{"formula": "aluminum replacing silicon at the interface between TiN(111) and Si(111)", "case": "incorporated dose: 1.95x10^14 at/cm2", "xc": "DFT-HSE06", "remark": "the reference site may not be converged; a lone dopant may differ; an idealized interface; the same calculation in r2SCAN failed its lab check", "segregation energy (from the interior of Si) [eV]": -1.36}
{"formula": "Ti5Si3(0001) contact on Si0.5Ge0.5(111) with As at the Ge or Si site of the interface", "case": "incorporated dose: 0.63x10^14 at/cm2", "xc": "DFT-r2SCAN", "remark": "another sort of site lies lower; the contact is strongly strained; the reference site may not be converged; an idealized interface; this method failed its lab check", "segregation energy (from the interior of Si0.5Ge0.5) [eV]": -1.36, "segregation energy (from the interior of Ti5Si3) [eV]": -0.27}
{"formula": "interstitial Cl at the PtSi(001)/Si(001) interface", "case": "incorporated dose: 0.84x10^14 at/cm2", "xc": "DFT-HSE06", "remark": "another sort of site lies lower; an idealized interface; the same calculation in r2SCAN failed its lab check", "segregation energy (from the interior of Si) [eV]": -3.04, "segregation energy (from the interior of PtSi) [eV]": -4.94, "partition energy (inside PtSi less inside Si) [eV]": 1.90, "shift of the electron barrier (doped less clean) [eV]": -0.11}
{"formula": "Ge occupying the Si site at the junction of C49 TiSi2(131) with Si(111)", "case": "incorporated dose: 1.3x10^14 at/cm2", "xc": "DFT-r2SCAN", "remark": "an idealized interface; this method failed its lab check", "segregation energy (from the interior of Si) [eV]": -0.07, "segregation energy (from the interior of C49-TiSi2) [eV]": -0.37, "partition energy (inside C49-TiSi2 less inside Si) [eV]": 0.30, "shift of the electron barrier (doped less clean) [eV]": -0.01}
{"formula": "interstitial Na at the Ge/Si(001) interface", "case": "incorporated dose: 1.69x10^14 at/cm2", "xc": "DFT-HSE06", "segregation energy (from the interior of Si) [eV]": -0.28, "segregation energy (from the interior of Ge) [eV]": -0.07, "partition energy (inside Ge less inside Si) [eV]": -0.22}
{"formula": "carbon replacing silicon at the interface between NiSi2(110) and Si(110)", "case": "incorporated dose: 1.59x10^14 at/cm2", "xc": "DFT-HSE06", "remark": "another sort of site lies lower; an idealized interface; the same calculation in r2SCAN failed its lab check", "segregation energy (from the interior of Si) [eV]": -0.30, "segregation energy (from the interior of NiSi2) [eV]": -2.95, "partition energy (inside NiSi2 less inside Si) [eV]": 2.65, "shift of the electron barrier (doped less clean) [eV]": 0.05}
{"formula": "N substituting for Ge at the interface between GaAs and the Ge(110) substrate", "case": "incorporated dose: 1.46x10^14 at/cm2", "xc": "DFT-r2SCAN", "segregation energy (from the interior of Ge) [eV]": -0.32}
{"formula": "N in place of Si at the interface of TiSi(111) on Si(001)", "case": "1.12×10¹⁴ per cm²", "xc": "DFT-HSE06", "remark": "another sort of site lies lower; the reference site may not be converged; an idealized interface; the same calculation in r2SCAN failed its lab check", "segregation energy (from the interior of TiSi) [eV]": -1.61}
{"formula": "C in place of Ge or Si at the interface of NiSi0.5Ge0.5(010) on Si0.5Ge0.5(001)", "case": "1.62×10¹⁴ per cm²", "xc": "DFT-r2SCAN", "remark": "another sort of site lies lower; an idealized interface; this method failed its lab check", "segregation energy (from the interior of Si0.5Ge0.5) [eV]": -0.82, "segregation energy (from the interior of NiSi0.5Ge0.5) [eV]": -1.64, "partition energy (inside NiSi0.5Ge0.5 less inside Si0.5Ge0.5) [eV]": 0.82, "shift of the electron barrier (doped less clean) [eV]": -0.02}
{"formula": "interfacial O interstitial, ScSi(010) on Si(001)", "case": "incorporated dose: 1.69x10^14 at/cm2", "xc": "DFT-r2SCAN", "remark": "an idealized interface; this method failed its lab check", "segregation energy (from the interior of Si) [eV]": -1.24, "segregation energy (from the interior of ScSi) [eV]": -0.05, "partition energy (inside ScSi less inside Si) [eV]": -1.19}
{"formula": "N substituting for Si at the Er3Si5(11-21)/Si(001) interface", "case": "incorporated dose: 1.69x10^14 at/cm2", "xc": "DFT-HSE06", "remark": "another sort of site lies lower; the reference site may not be converged; a lone dopant may differ; an idealized interface; the same calculation in r2SCAN failed its lab check", "segregation energy (from the interior of Si) [eV]": -2.49, "segregation energy (from the interior of Er3Si5) [eV]": -0.81, "partition energy (inside Er3Si5 less inside Si) [eV]": -1.68}
{"formula": "thallium substituted for germanium or silicon at the interface of Ge grown on Si(001)", "case": "incorporated dose: 1.69x10^14 at/cm2", "xc": "DFT-HSE06", "segregation energy (from the interior of Si) [eV]": -0.52, "segregation energy (from the interior of Ge) [eV]": 0.07, "partition energy (inside Ge less inside Si) [eV]": -0.59}
{"formula": "substitutional Al on the Si site at the type-B NiSi2/Si(111) interface", "case": "incorporated dose: 1.95x10^14 at/cm2", "xc": "DFT-r2SCAN", "remark": "an idealized interface; this method failed its lab check", "segregation energy (from the interior of Si) [eV]": -1.51, "segregation energy (from the interior of NiSi2) [eV]": 0.47, "partition energy (inside NiSi2 less inside Si) [eV]": -1.99}
{"formula": "P-on-Sb substitutional defect at the interface of InAs on (001)-oriented GaSb", "case": "incorporated dose: 0.66x10^14 at/cm2", "xc": "DFT-r2SCAN", "segregation energy (from the interior of GaSb) [eV]": -0.12, "shift of the band offsets (InAs less GaSb) [eV]": 0.01}
{"formula": "Ge in place of Si at the interface of TiSi(101) on Si(001)", "case": "0.84×10¹⁴ per cm²", "xc": "DFT-r2SCAN", "remark": "an idealized interface; this method failed its lab check", "segregation energy (from the interior of Si) [eV]": -0.05, "segregation energy (from the interior of TiSi) [eV]": -0.39, "shift of the electron barrier (doped less clean) [eV]": -0.01}
{"formula": "Bi substituting for Si at the TiSi(101)/Si(001) interface", "case": "incorporated dose: 1.69x10^14 at/cm2", "xc": "DFT-r2SCAN", "remark": "a nearly equal site gives another shift; an idealized interface; this method failed its lab check", "segregation energy (from the interior of Si) [eV]": -0.78, "segregation energy (from the interior of TiSi) [eV]": -2.11, "partition energy (inside TiSi less inside Si) [eV]": 1.33, "shift of the electron barrier (doped less clean) [eV]": -0.31}
{"formula": "Pb in place of Si at the interface of GaP on Si(001)", "case": "1.69×10¹⁴ per cm²", "xc": "DFT-r2SCAN", "segregation energy (from the interior of Si) [eV]": -0.07, "shift of the band offsets (GaP less Si) [eV]": 0.11}
{"formula": "N in place of Ge or Si at the interface of Ti5Si3(0001) on Si0.5Ge0.5(111)", "case": "1.88×10¹⁴ per cm²", "xc": "DFT-HSE06", "remark": "another sort of site lies lower; the contact is strongly strained; the reference site may not be converged; a lone dopant may differ; an idealized interface; the same calculation in r2SCAN failed its lab check", "segregation energy (from the interior of Si0.5Ge0.5) [eV]": -4.28, "segregation energy (from the interior of Ti5Si3) [eV]": -3.60, "partition energy (inside Ti5Si3 less inside Si0.5Ge0.5) [eV]": -0.69}
{"formula": "Te in place of Ge at the interface of GaAs on Ge(110)", "case": "1.46×10¹⁴ per cm²", "xc": "DFT-r2SCAN", "segregation energy (from the interior of Ge) [eV]": -0.22}
{"formula": "substitutional In impurity (Ge or Si site) at the Si0.75Ge0.25-on-Si(110) interface", "case": "incorporated dose: 1.19x10^14 at/cm2", "xc": "DFT-r2SCAN", "remark": "the alloy is an ordered stand-in", "segregation energy (from the interior of Si) [eV]": -0.11, "segregation energy (from the interior of Si0.75Ge0.25) [eV]": 0.02, "partition energy (inside Si0.75Ge0.25 less inside Si) [eV]": -0.12}
{"formula": "B substituting for Ge or Si at the SiO2/Si0.5Ge0.5(001) interface", "case": "incorporated dose: 1.62x10^14 at/cm2", "xc": "DFT-r2SCAN", "remark": "an idealized interface; this method failed its lab check", "segregation energy (from the interior of Si0.5Ge0.5) [eV]": -0.27}
{"formula": "Sb-on-N substitutional defect at the interface of AlN on (0001)-oriented GaN", "case": "incorporated dose: 2.85x10^14 at/cm2", "xc": "DFT-HSE06", "segregation energy (from the interior of GaN) [eV]": 0.00, "segregation energy (from the interior of AlN) [eV]": -1.85, "partition energy (inside AlN less inside GaN) [eV]": 1.85}
{"formula": "As substituting for Ge at the NiGe(010)/Ge(001) interface", "case": "incorporated dose: 1.55x10^14 at/cm2", "xc": "DFT-r2SCAN", "remark": "the reference site may not be converged; an idealized interface; this method failed its lab check", "segregation energy (from the interior of Ge) [eV]": -0.79, "segregation energy (from the interior of NiGe) [eV]": -0.20, "partition energy (inside NiGe less inside Ge) [eV]": -0.59}
{"formula": "Sc in place of Ga at the interface of InAs on GaSb(001)", "case": "1.33×10¹⁴ per cm²", "xc": "DFT-HSE06", "segregation energy (from the interior of GaSb) [eV]": -0.07, "shift of the band offsets (InAs less GaSb) [eV]": -0.03}